First-principles data

formula, space group, case, method, remark, formation energy E_f [eV]
In2Ga3P5, I-4m2, "neutral vacant In site, relative to the pure elements, supercell of 30 atoms", PET-OMat-S (machine-learned potential), -, 3.61
AlAsSe3, C2/m, "neutral vacant Se site (next to 2 As), relative to the pure elements, supercell of 30 atoms", r2SCAN+D3(BJ), -, 1.62
VIr2Co, P4/mmm, "neutral Ir-on-V antisite, 32-atom cell, from the pure elements", r2SCAN, -, 2.59
Cd3ZnSe3Te, Pmm2, "neutral vacant Cd site (site 3 of 3), relative to the pure elements, supercell of 32 atoms", r2SCAN+rVV10, doubtful: it includes the strain energy of another functional's geometry, 3.64
YBiO2I2, P4mm, "neutral I-on-Bi antisite, relative to the pure elements, supercell of 24 atoms", HSE06+D3(BJ), doubtful: it includes the strain energy of another functional's geometry, 3.68
VZn7, Fm-3m, "neutral vacant Zn site (next to 2 V and 10 Zn), supercell size: 32 atoms, chemical potential limit: V-rich", PET-OMat-S (machine-learned potential), -, -0.31
MgZn3SeTe3, Pmm2, "neutral Te vacancy (next to 4 Zn), 32-atom cell, from the pure elements", r2SCAN, -, 3.45
MgAl2Se4, P-42m, "neutral Mg vacancy, 28-atom cell, from the pure elements", r2SCAN, -, 4.13
AgCN4H4, P-1, "neutral H interstitial, relative to the pure elements, supercell of 40 atoms", HSE06+D3(BJ), doubtful: it includes the strain energy of another functional's geometry, 1.05
CaZn4Si3, P4/mmm, "neutral vacant Zn site, relative to the pure elements, supercell of 32 atoms", PBEsol, -, 0.44
Y2ZnIn, Fm-3m, "neutral H interstitial, 32-atom cell, from the pure elements", r2SCAN, -, -0.05
TiPtSe3Te, P3m1, "neutral vacant Se site (site 1 of 3), relative to the pure elements, supercell of 24 atoms", HSE06+D3(BJ), doubtful: it includes the strain energy of another functional's geometry, 2.92
HfFe6Zn6, C2/m, "neutral Fe vacancy (site 2 of 2), 26-atom cell, from the pure elements", MACE-MPA-0 (machine-learned potential), -, 1.14
MgCrF6, P312, "neutral F interstitial, relative to the pure elements, supercell of 24 atoms", r2SCAN+rVV10, doubtful: it includes the strain energy of another functional's geometry, 1.47
Rb2NbSeCl5, I4mm, "neutral Nb vacancy, 36-atom cell, from the pure elements", SevenNet-l3i5 (machine-learned potential), -, 4.41
MgLa3Ag4, P4/mmm, "neutral Mg-on-La antisite (12-fold site), 32-atom cell, from the pure elements", r2SCAN+D3(BJ)+SOC, doubtful: it includes the strain energy of another functional's geometry, 0.30